ZnNiTe (zinc nickel telluride) in F-43m, #216
functional: HSE06 with spin-orbit coupling
spin–orbit lowering of the HSE06 gap Eg: 0.00 eV